At the HISS level, a V_O–2H complex near the HfO2/Ge(001) interface (0.4 Å into the amorphous HfO2 from interface 1, the upper (001) face of germanium against HfO2) (remark: one site in one model; shallow levels aren't counted; the passivant doesn't stay bonded at the defect; includes a wider rearrangement of the stack) shows an equilibrium charge state at E_F = E_VBM of Ge of 2 e and a stable charge q with the Fermi energy at the bottom of the Ge conduction band of 0.00 e.

According to HISS, a near-interface O dangling bond (one Ge back-bond) in the GeO2/Ge(110) system (1.6 Å into the a-GeO2 from interface 1) (remark: one site in one model; shallow levels aren't counted; the defect moves or rebonds away from this site; a nearby site is lower; a lower state of another sort isn't counted; its rebonding leaves an atom further out short of a bond) has an equilibrium charge state at E_F = E_VBM of Ge of 0.00 e and a stable charge q with the Fermi energy at the bottom of the Ge conduction band of -1 e.